We ran GGA-PBEsol on the band of the symmetric Ge-Si stretch of SiH2 bonded to two Ge (one mode per cell) at the reacting site after the step SiH2(g) → SiH2* (at the two atoms of one dimer (bare Ge and bare Ge)) on clean Si(001)-(2×1) surface (slab model with a cell area of 2.4 nm²) (remark: the product may have lower forms) and found that its harmonic wavenumber is 382 1/cm.

When the band of the O-H stretch of hydrogen-bonded OH bonded to Si (the higher in wavenumber of 2 such; one mode per cell) at the reacting site after the step O-H* + SiMe2(NMe2)2 → O-SiMe2(NMe2)* + HNMe2 on α-cristobalite SiO₂(101) surface with 4.9 single silanol groups per nm² (slab model with a cell area of 1.6 nm²) is calculated with GGA-PBEsol (remark: such values missed their lab check in r2SCAN+rVV10; the product may have lower forms), the harmonic wavenumber is 3264 1/cm.